First-principles data

BEEF-vdW predicts that Rb2MoCl4Br2 in I4/mmm, tetragonal has a total magnetic moment per atom of 0.22 μB/atom.
hybrid DFT (HSE06) gives LaPdNi4 in Cmmm a total magnetic moment per atom of 0.42 μB/atom.